HSE06 hybrid DFT predicts that the (100) surface of Fr2MoOCl5 (I4mm) (3.6 Å film) has a largest spin moment on one atom of 0.485 μB.